| Formula | Symmetry | Case | Method | Remark | Result |
|---|---|---|---|---|---|
| As4MoNb | P2/m, no. 10 | sheared by +0.75% between the [010] and [001] axes | PBEsol | - | density of states within about 0.4 eV of the Fermi level 0.360 states/eV per atom; energy relative to the unstrained cell 0.359 meV/atom; shear stress 0.895 GPa |
| Au2MgSiS3Se | Cm | - | WC | doubtful: it includes the strain energy of another functional's geometry | formation energy -0.46 eV per atom |